Simulation summary

## beta-Si3N4 in P63/m, Ti on Si's site next to interstitial H, charge -1, atom: Ti with 1 H at 1.73 Å and 4 N at 1.91 to 1.99 Å, part of the defect
PBEsol ΔSCF on r2SCAN geometries results
remark: such values missed their lab check, which had only other elements
core-level Ti 2p binding-energy shift (relative to Ti on Si's site at charge 0): -1.03 eV

## anatase TiO₂, Ge on the Ti site (Ge(Ti)), charge 0, atom: Ti with 6 O at 1.91 to 2.03 Å, 3.0 Å from the defect
r2SCAN ΔSCF results
remark: such values missed their lab check, which had only other elements
core-level Ti 2p binding-energy shift (relative to the perfect crystal): -0.04 eV
initial-state part of the Ti 2p shift (relative to the perfect crystal): -0.03 eV
final-state (screening) part of the Ti 2p shift (relative to the perfect crystal): -0.01 eV

## metal-insulator-metal stack of monoclinic (010) HfO₂ with (001) TiN electrodes and an additional oxygen dose of 3.7 × 10¹⁴ atoms/cm², Ti atom (bonded to 2 O at 1.88 to 2.03 Å and 5 N at 2.11 to 2.56 Å; bonded to the added O; 0.4 Å outside the electrode's outer plane) at interstitial O (1.7 Å into the monoclinic HfO2(010) from the electrode's outer plane) in a stack
LAK ΔSCF on r2SCAN geometries results
remark: atoms' shifts narrowly missed their lab check; one small model of the interface; includes a wider rearrangement of the stack
core-level Ti 2p binding-energy shift (relative to the same atom without the defect): 0.35 eV

## metal-insulator-metal stack of monoclinic (010) ZrO₂ with (001) TiN electrodes and an additional oxygen dose of 5.5 × 10¹⁴ atoms/cm², Ti atom (bonded to 3 O at 1.91 to 2.05 Å and 3 N at 1.97 to 2.21 Å; bonded to the added N; 0.9 Å outside the electrode's outer plane) at interstitial N (0.7 Å outside the electrode's outer plane) in a stack
r2SCAN ΔSCF results
remark: atoms' shifts narrowly missed their lab check; one small model of the interface; includes a wider rearrangement of the stack
core-level Ti 2p binding-energy shift (relative to the same atom without the defect): -0.15 eV

## tetragonal SrTiO3 in I4/mcm, vacancy of Ti next to interstitial H, charge -3, atom: Ti with 6 O at 1.78 to 2.06 Å, 3.9 Å from the defect
HSE06 ΔSCF on r2SCAN geometries results
remark: such values missed their lab check, which had only other elements
core-level Ti 2p binding-energy shift (relative to the perfect crystal): -0.53 eV

## m-phase HfO₂(001) contacted on both sides by Ti₃AlC(001), Ti atom (bonded to 1 O at 2.32 Å, 3 Al at 2.73 to 3.07 Å and 4 Ti at 2.89 to 3.00 Å; 2.3 Å from the defect's centre; 0.3 Å outside the electrode's outer plane) at a C vacancy (2.0 Å into the electrode from the electrode's outer plane) in a stack
LAK ΔSCF on r2SCAN geometries results
remark: atoms' shifts narrowly missed their lab check; one small model of the interface; the stack's own moments are left out
core-level Ti 2p binding-energy shift (relative to the same atom without the defect): -0.10 eV

## a-HfO₂/a-SiO₂ between TiN(001) electrodes with 1.7 extra O atoms per nm², Ti atom (bonded to 1 O at 1.89 Å and 6 N at 2.05 to 2.34 Å; bonded to the added O; 2.1 Å into the electrode from the electrode's outer plane against the amorphous HfO2) at interstitial O (3.2 Å into the electrode from the electrode's outer plane against the amorphous HfO2) in a stack
LAK ΔSCF on r2SCAN geometries results
remark: atoms' shifts narrowly missed their lab check; one small model of the interface
core-level Ti 2p binding-energy shift (relative to the same atom without the defect): 0.27 eV